Simulation summary

HfZr3O8 [No. 121]; PBEsol; cell volume per atom: 11.0 Å³ per atom
ScTlS2 [No. 194], (11-20) surface, 7.5 Å thick film; r2SCAN; average nearest-neighbor distance: 2.611 Å; vertical distance between the film's topmost and bottommost nuclei: 6.411 Å; shortest interatomic distance d_min: 2.418 Å